Computed values

compound & space group & case & method & remark & result & experiment \\
\hline
SnGe$_{2}$C$_{3}$ & P3m1, no. 156 & - & LDA & - & volume 13 Å³/atom & - \\
hexagonal La2O2S & P-3m1 & (10-11) surface, 9.3 Å film & PBEsol+D3(BJ) & - & ionization energy 4.8 eV & - \\
SnGeSTe & R3m & - & r2SCAN+rVV10 & - & lattice constant a 4.124 Å; lattice constant c 21.26 Å & - \\
Ti$_{3}$CN$_{2}$ & Cmmm, no. 65 & (0 1 0) slab, 19.1 Å thin film & rev-vdW-DF2 & doubtful: it includes the strain energy of another functional's geometry & surface energy 1.9 J/m2 & - \\
hcp nickel & P6$_{3}$/mmc, no. 194 & (0001) slab, 11.9 Å thin film & PBE & - & work function 5.2 eV & Ni (A1 (fcc), Fm-3m): work function = 5.01 eV (photoelectric emission) \\
CrFeSb$_{2}$ & P-3m1, no. 164 & (10-10) slab, 13.6 Å thin film & PBEsol & - & surface energy 1.3 J/m2 & - \\
Ge$_{3}$Si$_{3}$N$_{8}$ & P-6, no. 174 & neutral Si-on-Ge antisite ($\mathrm{Si_{Ge}}$), pure-element reservoirs, 28-atom supercell & PET-OMat-S (machine-learned potential) & - & formation energy -2.4 eV & - \\
VW$_{3}$Si$_{8}$ & Immm, no. 71 & (0 1 0) slab, 11.8 Å thin film & rev-vdW-DF2 & - & work function 4.6 eV & - \\